Simulation summary

r2SCAN with semicore states predicts that a Zn atom (bonded to 4 O at 1.91 to 2.09 Å) in InGaZnO$_{4}$ in a low-density amorphous state at 5.24 g/cm³ (defect-free, quenched sample 8) (remark: such values missed their lab check; a learned potential made the glass) has a ⁶⁷Zn C_Q of 26.2 MHz.